Calculated properties

## cubic Bi1 La4 Pt4 Sb3 (space group P-43m, No. 215)
GGA-PBEsol results
ρ: 10.13 g cm⁻³
average nearest-neighbor distance ⟨d_NN⟩: 2.924 Å
lattice parameter along the a axis: 6.790 Å
average distance between Bi and its 4 nearest neighbours: 2.989 Å
average distance between Sb and its 4 nearest neighbours: 2.924 Å

## Bi3SbS4Br4 (space group Pm)
PBE+D3(BJ) results
ρ: 6.218 g cm⁻³
average nearest-neighbor distance ⟨d_NN⟩: 2.742 Å
lattice parameter along the a axis: 8.159 Å
unit-cell edge length b: 4.018 Å
lattice constant c: 9.749 Å
angle β between the conventional lattice vectors a and c: 90.02 °

## spinel magnesium thioaluminate
GGA-PBE results
ρ: 2.553 g cm⁻³
average nearest-neighbor distance ⟨d_NN⟩: 2.434 Å
lattice parameter along the a axis: 10.24 Å
average distance between Al and its 6 nearest neighbours: 2.444 Å

## rhombohedral Cd2 Hg6 S1 Se1 Te6 (space group R3m, No. 160)
GGA-PBEsol results
ρ: 7.345 g cm⁻³
average nearest-neighbor distance ⟨d_NN⟩: 2.697 Å
lattice parameter along the a axis: 9.018 Å
lattice constant c: 22.20 Å
average distance between Se and its 4 nearest neighbours: 2.688 Å
average distance between S and its 4 nearest neighbours: 2.605 Å

## monoclinic Ge1 Se3 Sn3 Te1 (space group Cm, No. 8)
GGA-PBEsol results
ρ: 6.140 g cm⁻³
average nearest-neighbor distance ⟨d_NN⟩: 2.820 Å
lattice parameter along the a axis: 8.538 Å
unit-cell edge length b: 8.468 Å
lattice constant c: 5.935 Å
angle β between the conventional lattice vectors a and c: 90.05 °

## triclinic Al1 B1 Ga3 In1 P6 (space group P1, No. 1)
r²SCAN results
ρ: 3.905 g cm⁻³
average nearest-neighbor distance ⟨d_NN⟩: 2.222 Å
lattice parameter along the a axis: 5.402 Å
unit-cell edge length b: 6.535 Å
lattice constant c: 7.600 Å
average distance between Al and its 4 nearest neighbours: 2.357 Å

## monoclinic In8 S7 Se1 (space group Cm, No. 8)
GGA-PBEsol results
ρ: 5.452 g cm⁻³
average nearest-neighbor distance ⟨d_NN⟩: 2.526 Å
lattice parameter along the a axis: 8.770 Å
unit-cell edge length b: 7.930 Å
lattice constant c: 10.71 Å
angle β between the conventional lattice vectors a and c: 90.13 °

## cubic BTO (BaTiO3) (space group Pm-3m, No. 221)
DFT-LDA results
ρ: 6.357 g cm⁻³
average nearest-neighbor distance ⟨d_NN⟩: 2.130 Å
lattice parameter along the a axis: 3.935 Å
average distance between Ba and its 8 nearest neighbours: 2.782 Å
experimental value: density = 6.017 g/cm³ (cubic, above 393 K), a = 3.996 Å (cubic perovskite)

## Cd2SeS (space group P-4m2)
GGA-PBEsol results
ρ: 5.266 g cm⁻³
average nearest-neighbor distance ⟨d_NN⟩: 2.561 Å
average distance between S and its 4 nearest neighbours: 2.540 Å
average distance between Se and its 4 nearest neighbours: 2.624 Å

## tetragonal Ge3 Sn1 (space group P-4m2, No. 115)
GGA-PBE results
ρ: 5.196 g cm⁻³
average nearest-neighbor distance ⟨d_NN⟩: 2.566 Å
lattice parameter along the a axis: 4.231 Å
lattice constant c: 6.009 Å
average distance between Ge and its 4 nearest neighbours: 2.576 Å
average distance between Sn and its 4 nearest neighbours: 2.656 Å

## tetragonal nickel (Ni) (space group I4/mmm, No. 139)
GGA-PBE results
ρ: 8.960 g cm⁻³
average nearest-neighbor distance ⟨d_NN⟩: 2.487 Å
average distance between Ni and its 12 nearest neighbours: 2.487 Å
experimental value: Ni (Fm-3m): density = 8.902 g/cm³ (at STP)

## α-quartz-type aluminium phosphate
GGA-PBEsol results
ρ: 2.568 g cm⁻³
average nearest-neighbor distance ⟨d_NN⟩: 1.572 Å
lattice parameter along the a axis: 4.978 Å
lattice constant c: 11.02 Å
average distance between P and its 4 nearest neighbours: 1.537 Å
experimental value: density = 2.59 g/cm³ (hexagonal, 298 K), a = 4.943, c = 10.974 Å (berlinite)

## trigonal Ba3 O9 Ru1 Sn2 (space group P-3m1, No. 164)
GGA-PBEsol results
ρ: 7.231 g cm⁻³
average nearest-neighbor distance ⟨d_NN⟩: 2.199 Å
lattice parameter along the a axis: 5.784 Å
lattice constant c: 7.090 Å
average distance between Sn and its 6 nearest neighbours: 2.063 Å
average distance between Ru and its 6 nearest neighbours: 2.011 Å

## cubic Pb1 Se4 Sn3 (space group Pm-3m, No. 221)
GGA-PBEsol results
ρ: 6.829 g cm⁻³
average nearest-neighbor distance ⟨d_NN⟩: 2.990 Å
lattice parameter along the a axis: 5.980 Å
average distance between Pb and its 6 nearest neighbours: 2.990 Å
average distance between Sn and its 6 nearest neighbours: 2.990 Å

## cubic H4 K1 Rb3 (space group Pm-3m, No. 221)
GGA-PBEsol results
ρ: 2.476 g cm⁻³
average nearest-neighbor distance ⟨d_NN⟩: 2.928 Å
lattice parameter along the a axis: 5.857 Å
average distance between Rb and its 6 nearest neighbours: 2.928 Å
average distance between K and its 6 nearest neighbours: 2.928 Å

## orthorhombic Al3 In3 N8 Y2 (space group Cmm2, No. 35)
GGA-PBE results
ρ: 5.194 g cm⁻³
average nearest-neighbor distance ⟨d_NN⟩: 2.052 Å
lattice parameter along the a axis: 6.959 Å
unit-cell edge length b: 6.964 Å
lattice constant c: 9.437 Å
average distance between Al and its 6 nearest neighbours: 2.368 Å

## cubic Cu1 Ni2 O4 (space group Fd-3m, No. 227)
GGA-PBE results
ρ: 5.888 g cm⁻³
average nearest-neighbor distance ⟨d_NN⟩: 1.951 Å
lattice parameter along the a axis: 8.206 Å
average distance between Ni and its 4 nearest neighbours: 1.948 Å
average distance between Cu and its 4 nearest neighbours: 1.967 Å

## TeSe2 (space group P1)
GGA-PBE results
ρ: 5.251 g cm⁻³
average nearest-neighbor distance ⟨d_NN⟩: 2.516 Å
average distance between Te and its 2 nearest neighbours: 2.636 Å
average distance between Se and its 2 nearest neighbours: 2.546 Å

## tetragonal Au8 Bi1 In3 Pd4 (space group I4/mmm, No. 139)
GGA-PBEsol results
ρ: 15.14 g cm⁻³
average nearest-neighbor distance ⟨d_NN⟩: 2.834 Å
lattice parameter along the a axis: 8.134 Å
lattice constant c: 8.472 Å
average distance between In and its 12 nearest neighbours: 2.898 Å
average distance between Bi and its 12 nearest neighbours: 2.971 Å

## Cs2InBiBrCl5 (space group I4mm)
GGA-PBE results
ρ: 3.596 g cm⁻³
average nearest-neighbor distance ⟨d_NN⟩: 2.985 Å
lattice parameter along the a axis: 8.126 Å
lattice constant c: 11.84 Å
average distance between Cl and its 2 nearest neighbours: 2.878 Å
average distance between Br and its 2 nearest neighbours: 3.049 Å

## orthorhombic Hf1 O8 W2 Zr1 (space group C222, No. 21)
GGA-PBE results
ρ: 8.156 g cm⁻³
average nearest-neighbor distance ⟨d_NN⟩: 2.021 Å
lattice parameter along the a axis: 5.707 Å
unit-cell edge length b: 9.553 Å
lattice constant c: 5.717 Å
average distance between Hf and its 6 nearest neighbours: 2.075 Å

## monoclinic Cs4 Ge1 I12 Pb2 Sn1 (space group Pm, No. 6)
DFT-LDA results
ρ: 5.520 g cm⁻³
average nearest-neighbor distance ⟨d_NN⟩: 3.193 Å
lattice parameter along the a axis: 10.19 Å
unit-cell edge length b: 4.576 Å
lattice constant c: 17.17 Å
angle β between the conventional lattice vectors a and c: 90.00 °

## tetragonal Cu4 Ge1 O8 Si1 (space group I-4m2, No. 119)
GGA-PBEsol results
ρ: 5.340 g cm⁻³
average nearest-neighbor distance ⟨d_NN⟩: 1.791 Å
lattice parameter along the a axis: 5.514 Å
average distance between Si and its 4 nearest neighbours: 1.662 Å

## Ti4Ni4Ge2PtSi (space group Pm)
GGA-PBE results
ρ: 7.792 g cm⁻³
average nearest-neighbor distance ⟨d_NN⟩: 2.440 Å
lattice parameter along the a axis: 6.293 Å
unit-cell edge length b: 3.685 Å
lattice constant c: 7.309 Å
angle β between the conventional lattice vectors a and c: 92.39 °